Computed values

| crystal | space group | case | theory | calculated minimum direct band gap [eV] |
|---|---|---|---|---|
| Be4 Cd1 Te5 | I-4m2, No. 119 | - | DFT-HSE06 | 2.477 |
| Se2 Si1 | Cc, No. 9 | - | optB88-vdW | 1.921 |
| YCuSTe | R-3m | - | DFT-HSE06 | 2.196 |
| TeO3 | Pnna | - | DSH | 4.768 |
| Ag2 Hg1 Se4 Si1 | I-42m, No. 121 | - | DFT-HSE06 | 0.981 |
| Au1 K1 Se2 | P4/mbm, No. 127 | under biaxial strain of -2% in the (100) plane | DFT-PBEsol | 1.097 |
| O6 Sn2 Zr1 | P-31m, No. 162 | - | LDA+U | 2.813 |
| O3 Sr1 Zr1 | Imma, No. 74 | - | AM05 | 3.612 |